Task: estimate the transition-state theory on HSE06-D3(BJ)//r2SCAN+rVV10 result for the etch step (*O)SiF3 + HF(g) → *OH + SiF4(g) (HF breaking the last Si-O back bond; once the site has reacted with 2 HF) on hydroxylated α-quartz SiO₂(101̄0) with 7.6 vicinal silanols nm⁻² (in-plane cell area of 1.31 nm²) (remark: r2SCAN+rVV10 missed its lab check on barriers).
Answer: log10 reaction rate (s⁻¹ per free site, from gas, 1 Torr, 25 °C) -10.8, log10 reaction rate (s⁻¹ per free site, from gas, 1 Torr, 250 °C) -5.3, log10 reaction rate (s⁻¹ per free site, from gas, 1 Torr, 600 °C) -2.4, base-10 logarithm of the first-order rate constant in s⁻¹ for reaction of the adsorbed reactant at 25 °C -9.0, base-10 logarithm of the first-order rate constant in s⁻¹ for reaction of the adsorbed reactant at 250 °C 0.1 and base-10 logarithm of the first-order rate constant in s⁻¹ for reaction of the adsorbed reactant at 600 °C 4.9

Q: What does transition-state theory on RPBE//r2SCAN+rVV10 give for the etch step (*Ge)(*GeF)2GeF + HF(g) → (*GeF)2GeF2 + *GeH (HF breaking the Ge-Ge back bond) on Ge(110), with one F on each top Ge atom (1.36 nm² cell) (remark: r2SCAN+rVV10 missed its lab check on barriers)?
A: The log10 reaction rate (s⁻¹ per free site, from gas, 1 Torr, 25 °C) is -16.7, the log10 reaction rate (s⁻¹ per free site, from gas, 1 Torr, 250 °C) is -8.1 and the log10 reaction rate (s⁻¹ per free site, from gas, 1 Torr, 600 °C) is -3.4.